Computed values

[PBE] C5HfSi4 (I-4, tetragonal), B on the C site (next to 4 Si), 1 in 20 (remark: doubtful: the moment doesn't fit the electron count, so bands are partly filled on this k-mesh): total spin magnetic moment of the cell = 0.889 μB, highest spin moment of any atom = 0.139 μB
[PBE] ferroelectric lithium metatantalate (R3c, rhombohedral), Hf on the Ta site, 12.5% Hf: total spin magnetic moment of the cell = 0.999 μB, highest spin moment of any atom = 0.083 μB
[PBEsol] GaN (I-4m2), C substituting for N, under -2.4% of biaxial strain in the (001) plane, 1 in 16 (remark: doubtful: the moment doesn't fit the electron count, so bands are partly filled on this k-mesh): total spin magnetic moment of the cell = 0.500 μB, highest spin moment of any atom = 0.103 μB
[r2SCAN] AlInN3Y (P3m1, trigonal), Si on the N site (next to 3 Al and 3 Y), 1 in 12 (remark: doubtful): total spin magnetic moment of the cell = 0.917 μB
[PBE+D3(BJ)] GaAlN2 (R3m), Pb substituting for Al, 1 in 7: total spin magnetic moment of the cell = 0.926 μB, highest spin moment of any atom = 0.258 μB
[PBE] Cd5S3Se2 (Cm), neutral Cd vacancy (site 1 of 5), 30-atom cell (remark: doubtful): total spin magnetic moment of the cell = 0.423 μB, highest spin moment of any atom = 0.077 μB
[PBEsol] silicon dioxide (P1, triclinic), B on the Si site (site 2 of 4), 1 in 8: total spin magnetic moment of the cell = 1 μB, highest spin moment of any atom = 0.195 μB
[PBEsol] ordered Sn0.75Ge0.25O2 (Pmmm, orthorhombic), neutral vacant Sn site (site 1 of 3), 24-atom cell: total spin magnetic moment of the cell = 3.967 μB, highest spin moment of any atom = 0.354 μB
[r2SCAN+rVV10] FeKSe2 (C2/c, monoclinic), Co on the Fe site, 1 in 8: total spin magnetic moment of the cell = 1 μB, highest spin moment of any atom = 3.335 μB
[PBE] magnesium metasilicate (Imm2, orthorhombic), Al on the Si site (site 1 of 2), 16.7% Al (remark: doubtful): total spin magnetic moment of the cell = 0.008 μB, highest spin moment of any atom = 0.002 μB
[LDA] ordered AlP0.2Sb0.2As0.6 (P1, triclinic), neutral vacant Al site (next to 2 As and 2 P), 30-atom cell (remark: doubtful): total spin magnetic moment of the cell = 0.379 μB, highest spin moment of any atom = 0.087 μB
[HSE06] ordered Hf0.5Ti0.5S2 (P-3m1, trigonal), Sb on the Hf site, 25% Sb (remark: doubtful): total spin magnetic moment of the cell = 0.499 μB, highest spin moment of any atom = 0.084 μB
[PBEsol] AlO4ScZn (R3m, rhombohedral), Cu on the Zn site, under -3% of biaxial strain in the (0001) plane (on the ordered crystal's own axes), 1 in 4: total spin magnetic moment of the cell = 1 μB, highest spin moment of any atom = 0.560 μB
[PBE] Al2Ga3InSb6 (P3m1, trigonal), neutral vacant Al site (site 1 of 2), 36-atom cell (remark: doubtful: the moment doesn't fit the electron count, so bands are partly filled on this k-mesh): total spin magnetic moment of the cell = 0.559 μB, highest spin moment of any atom = 0.143 μB
[PBEsol] ordered Sn0.2Si0.8C (R3m, rhombohedral), B on the C site (site 1 of 5), 6.67% B (remark: doubtful): total spin magnetic moment of the cell = 0.120 μB, highest spin moment of any atom = 0.020 μB
[r2SCAN] ordered Hg0.5Zn0.5S (P63mc, hexagonal), Au on the Hg site, 1 in 8 (remark: doubtful: the moment doesn't fit the electron count, so bands are partly filled on this k-mesh): total spin magnetic moment of the cell = 0.778 μB, highest spin moment of any atom = 0.176 μB
[PBE] ordered Ga0.5Al1.5BN3 (Cm, monoclinic), Sn on the Al site (site 3 of 3), 1 in 9: total spin magnetic moment of the cell = 1 μB, highest spin moment of any atom = 0.126 μB
[PBE] CrBO3 (R-3c), neutral O interstitial, 40-atom cell: total spin magnetic moment of the cell = 24 μB, highest spin moment of any atom = 2.829 μB
[PBEsol] BrClH2Sr2 (P4mm, tetragonal), S on the Cl site, 1 in 4: total spin magnetic moment of the cell = 0.926 μB, highest spin moment of any atom = 0.280 μB
[PBEsol] ordered CdS0.5Se0.5 (P1, triclinic), P on the S site (site 1 of 3), 1 in 6 (remark: doubtful): total spin magnetic moment of the cell = 0.417 μB, highest spin moment of any atom = 0.068 μB
[r2SCAN+D3(BJ)-ATM] YSc5In2N8 (R3m), C substituting for N (site 7 of 8), 1 in 24 (remark: doubtful: the moment doesn't fit the electron count, so bands are partly filled on this k-mesh): total spin magnetic moment of the cell = 0.537 μB, highest spin moment of any atom = 0.139 μB
[PBEsol] ordered In0.5Ga0.5P0.25As0.75 (R3m, rhombohedral), neutral vacant As site (next to 4 Ga), 32-atom cell (remark: doubtful): total spin magnetic moment of the cell = 0.215 μB, highest spin moment of any atom = 0.018 μB
[r2SCAN+rVV10] W3MoSe6Te2 (P3m1), Sb substituting for Se (site 1 of 6), 1 in 18 (remark: doubtful): total spin magnetic moment of the cell = 0.435 μB, highest spin moment of any atom = 0.057 μB
[LDA] wurtzite CdS (P63mc), As substituting for S, under -0.8% of biaxial strain in the (0001) plane, 5.56% As (remark: doubtful): total spin magnetic moment of the cell = 0.236 μB, highest spin moment of any atom = 0.103 μB
[AM05] GeO6Si2 (C2, monoclinic), Al on the Si site, 25% Al: total spin magnetic moment of the cell = 1 μB, highest spin moment of any atom = 0.231 μB
[r2SCAN] PtS2Se2Zr, I on the S site (next to 1 Pt and 2 Zr) in a sheet, 12.5% I: total spin magnetic moment of the cell = 1 μB, highest spin moment of any atom = 0.246 μB
[r2SCAN+D3(BJ)-ATM] S3SeSnTi (P3m1, trigonal), neutral Ti on the Sn site (next to 6 S), 36-atom cell: total spin magnetic moment of the cell = 0.087 μB, highest spin moment of any atom = 0.051 μB
[PBEsol] GeN4Si2 (P21/m, monoclinic), C on the N site (site 3 of 4), 1 in 16: total spin magnetic moment of the cell = 1 μB, highest spin moment of any atom = 0.378 μB
[AM05] B1 cadmium(II) oxide, Cr on the Cd site, 12.5% Cr (remark: doubtful: the moment doesn't fit the electron count, so bands are partly filled on this k-mesh): total spin magnetic moment of the cell = 3.583 μB, highest spin moment of any atom = 3.024 μB
[PBEsol] ordered Ba0.5Sr0.5TiO3 (R3m, rhombohedral), neutral vacant O site (5-fold site), 40-atom cell (remark: doubtful: the moment doesn't fit the electron count, so bands are partly filled on this k-mesh): total spin magnetic moment of the cell = 0.667 μB, highest spin moment of any atom = 0.070 μB
[PBE] rutile SnO2 (P42/mnm), Fe substituting for Sn, 1 in 8 (remark: doubtful: the moment doesn't fit the electron count, so bands are partly filled on this k-mesh): total spin magnetic moment of the cell = 2.5 μB, highest spin moment of any atom = 2.023 μB
[PBE] AlN (Fm-3m), C substituting for N, 6.25% C (remark: doubtful): total spin magnetic moment of the cell = 0.341 μB, highest spin moment of any atom = 0.065 μB